Computed values

In2GaAlAs4 (I-4) by rev-vdW-DF2 (remark: doubtful: the gap is so narrow that the bands may be crossed or inverted) -> calculated Eg^dir 0.075 eV
Pb2ZrTiO6 (P4/mmm), started as P4/mmm by AM05 -> calculated Eg^dir 2.227 eV
B3InN4 (Imm2), 3 GPa by mBJ -> calculated Eg^dir 1.693 eV
ilmenite cadmium metastannate (R-3) by PBE0@PBE -> calculated Eg^dir 3.467 eV; vs experiment: band gap 3.07 eV (ilmenite)